Q: What does r²SCAN give for wurtzite-stannite MgCu2SiSe4?
A: The computed band gap volume deformation potential is -4.70 eV, the hydrostatic pressure coefficient of Eg is 72.1 meV per GPa and the computed change in the minimum direct gap per unit volumetric strain is -4.70 eV.